{"formula": "a-SiO2 with 4.1 surface OH sites per nm²", "case": "band of the O-H stretch of hydrogen-bonded OH bonded to Si (the lower in wavenumber of 2 such; one mode per cell) at the reacting site before the step O-H* + SiMe3(OEt) → O-SiMe2(OEt)* + CH4, lateral cell size 1.5 nm²", "xc": "DFT-PBEsol", "remark": "not checked against measurements; one small patch, and a learned potential made the glass", "IR band intensity per simulation cell (electric field along the surface normal) [km/mol]": 0.1}